Calculations on an extra He atom in amorphous Ti35Si22N43 (in one cell, at the highest saddle of the easiest endless path, with nearby atoms N 1.99, Ti 1.99, N 2.03, Ti 2.30, Ti 2.43 Å away, without zero-point energy) with RPBE on rescaled r²SCAN geometries (remark: not checked against measurements; the glass itself settled at a site, which makes this unsure; a most stable site has a host atom moved to another place, and a lower one may have been missed; for H in metallic glasses such barriers are mostly above the measured ones; a learned potential made the glass) yield an activation energy for diffusion of 2.05 eV.